{"compound": "ordered W0.5Mo0.5S2", "system": "freestanding sheet, -1% in-plane biaxial strain", "method": "Stillinger-Weber (force field)", "remark": "without LO-TO splitting", "top optical phonon [cm⁻¹]": 498}
{"compound": "ordered PbS0.5Se0.5", "space_group": "R-3m, rhombohedral", "system": "under +1.5% shear between [1-100] and [0001]", "method": "RPBE", "remark": "without LO-TO splitting", "top optical phonon [cm⁻¹]": 184}